Computed values

| Compound | System | Functional | Remark | Result |
|---|---|---|---|---|
| aqueous-phase H2SO5 oxidation of the Si(SiH3)(OH)2-SiH3 cluster model of Si at its Si-Si bond | 3 extra explicit H2O, preassociated etchant at 1 mol/L, concerted oxidation | ωB97M-V/SMD//B3LYP-D4 | this method missed its lab check; the change with temperature is unreliable; B3LYP-D4 and ωB97M-V disagree, so the saddle may be misplaced | Gibbs energy barrier at 80 °C (largest rise from the reactants or any minimum reached first) 136.4 kJ/mol; log10 of the Eyring rate per bond in s⁻¹ (80 °C, 1 mol/L of preassociated etchant) -7.3; Gibbs energy barrier at 130 °C (largest rise from the reactants or any minimum reached first) 146.0 kJ/mol; log10 of the Eyring rate per bond in s⁻¹ (130 °C, 1 mol/L of preassociated etchant) -6.0 |
| aqueous cleavage of the Si-N bond of Si(OH)3-N(SiH3)2 (a cluster model of silicon nitride) by HO2⁻ (keeping its O-O bond) | 3 additional explicit water molecules, 1 M etchant, associative mechanism | ωB97M-V/SMD//B3LYP-D4 | this method missed its lab check; the change with temperature is unreliable; ωB97M-V's Si-N barriers are far below those from measured etch rates | Gibbs energy barrier at 80 °C (largest rise from the reactants or any minimum reached first) 69.6 kJ/mol; log10 of the Eyring rate per bond in s⁻¹ (80 °C, 1 mol/L of etchant) 2.6 |
| the aqueous cleavage of the Si-O bond of Si(OH)3-OH by HCl | 3 further explicit waters, etchant at 1 mol/L, its parts already together, associative path | ωB97M-V/SMD//B3LYP-D4 | this method missed its lab check; the change with temperature is unreliable | Gibbs energy barrier at 80 °C (largest rise from the reactants or any minimum reached first) 80.7 kJ/mol; log10 of the Eyring rate per bond in s⁻¹ (80 °C, 1 mol/L of preassociated etchant) 0.9 |
| cleavage of the Si–H bond in Si(SiH3)3-H (Si cluster model) by aqueous NH2O⁻ | 3 additional explicit water molecules, 1 M etchant, associative mechanism | ωB97M-V/SMD//B3LYP-D4 | this method missed its lab check; the change with temperature is unreliable | Gibbs energy barrier at 80 °C (largest rise from the reactants or any minimum reached first) 85.7 kJ/mol; log10 of the Eyring rate per bond in s⁻¹ (80 °C, 1 mol/L of etchant) 0.2 |